Calculated properties

DFT-HSE06 run on Ba3FeUS6 (R-3c) finished: theoretical minimum direct band gap = 2.36 eV
DFT-r2SCAN run on tetragonal InCuNi2 (#139) finished: L* (CIELAB colour) = 77, color coordinate a* = 1, b* = 4, chroma C* = 4
DFT-r2SCAN run on tetragonal spinel NbZnLiO4 finished: Li-site Vzz = 0.062 ×10²¹ V/m², EFG asymmetry (Li) = 0.80, unsigned quadrupole coupling constant (QCC) of Li = 0.060 MHz, highest pure quadrupole resonance frequency of lithium = 0.033 MHz, Zn-site Vzz = 0.85 ×10²¹ V/m², EFG asymmetry (Zn) = 0.42
DFT-r2SCAN run on orthorhombic SnRhLa3 (#62) finished: free-carrier plasma frequency = 1.54 eV, root mean square (RMS) electron velocity on the Fermi surface = 2.01 ×10⁵ m/s, resistivity–mean free path product (ρλ) = 44.5 ×10⁻¹⁶ Ω m², minimum unscreened plasma frequency = 1.00 eV, maximum Drude plasma frequency = 1.79 eV, electrical resistivity times electron mean free path (ρ·λ) for transport along the best axis = 33.5 ×10⁻¹⁶ Ω m²